Calculated properties

amorphous In2O3, In atom (bonded to 5 O at 2.01 to 2.38 Å), defect-free, quenched sample 4
functional: r2SCAN with semicore states
remark: such values missed their lab check, which had only other elements; a learned potential made the glass
quadrupole coupling C_Q of ¹¹⁵In: -269 MHz

amorphous In-Ga-Zn-O (In:Ga:Zn = 2:2:1), O atom (bonded to 1 In, 1 Ga and 1 Zn at 1.87 to 2.15 Å), no defects, quench #8
functional: DFT (r2SCAN)
remark: such values missed their lab check; a learned potential made the glass
quadrupole coupling C_Q of ¹⁷O: 4.98 MHz
field-gradient asymmetry η: 0.30

second transition state of Si-O bond rupture in the wet etching of SiO$_{2}$ by aqueous HF$_{2}$⁻ (cluster model Si(OH)$_{3}$-OSiH$_{3}$), 1 further explicit water, etchant at 1 mol/L, associative path; at this point: Si-O breaks and H transfer
functional: B3LYP-D4/C-PCM
Si-O distance (bond to the leaving group): 2.109 Å
magnitude of the imaginary frequency: 93 cm-1

amorphous WO$_{3}$, OH coverage 4.1 nm⁻² (native WOx model), reaction O-H* + HfCp2Me2 → O-Hf(C5H5)2Me* + CH4 (HfCp2Me2 = bis(cyclopentadienyl)dimethylhafnium), 1.46 nm² supercell, gas pressure 10 Pa
functional: transition-state theory on rev-vdW-DF2//r2SCAN+rVV10
remark: not checked against measurements; one patch of a glass that a learned potential made
Arrhenius activation energy of desorption of the gaseous product (250 °C): 0.10 eV
log10 of the rate constant of desorption of the gaseous product in s⁻¹ (250 °C): 11.7